- Ba4TeSI2 (Cmmm, orthorhombic): DFT (r2SCAN) density 5.010 g/cm³, mean distance to the nearest neighbour 3.340 Å